Simulation summary

Compound	Case	Method	Remark	ω_harm [cm-1]
α-cristobalite SiO2(101) slab bearing 4.9 single silanols (≡Si-OH) per square nanometer of surface	band of the scissor of NH2 bonded to Hf (one mode per cell) at the reacting site after the step O-HfI3* + NH3 → O-HfI2(NH2)* + HI (earlier: HfI4 binds at O-H and loses I as HI), 1.6 nm² cell	PBEsol	such values missed their lab check in r2SCAN+rVV10; another conformer than in r2SCAN+rVV10; the product may have lower forms	1458